We ran HSE06 on r²SCAN+rVV10 geometries on a bilayer of H-MoSeTe (Se-Mo-Te from the bottom) in AbA CbC stacking (sites lettered from the bottom, anions in capitals) (remark: not checked against measurements) and found that its calculated VBM–CBM gap is 1.05 eV.
We ran r²SCAN-D4//ωB97X-D3(BJ) on the gas-phase silylation SiH3N(CH3)2 + Si2Cl6 → CH3N(CH3)SiH2SiCl3 + SiHCl3 (remark: not checked against measurements) and found that its ΔH_rxn at 298 K is -11.9 kJ/mol.
We ran CCSD(T)//ωB97X-D3(BJ) on the gas-phase dissociative ionization e⁻ + NbF2Cl3 → NbFCl3⁺ + F + 2 e⁻ (remark: not checked against measurements; some of this molecule's thresholds have a large triples correction) and found that its thermochemical reaction threshold ΔE(0 K) is 12.64 eV.
We ran r²SCAN+rVV10 on Fe_i (intralayer) in free-standing monolayer 1T-PtSe₂ (remark: not checked against measurements) and found that its defect formation energy in the neutral charge state, with the Fe chemical potential set by bcc Fe is 1.66 eV.